DFT results

Within TASK, In on Al's site near the interface of Al2O3 on As-terminated In0.5Ga0.5As(001) (0.4 Å into the amorphous Al2O3 from interface 1, the upper As-terminated (001) face of In0.5Ga0.5As against Al2O3, at a site bonded to 4 O) (remark: one site in one model; a metastable level in HSE06; includes a wider rearrangement of the stack; not converged with the cell's size; the same calculation in HSE06 missed its lab check) is found to have a transition level above valence band of In0.5Ga0.5As (0/-1) of 0.80 eV and a transition level above valence band of In0.5Ga0.5As (-1/-2) of 0.00 eV.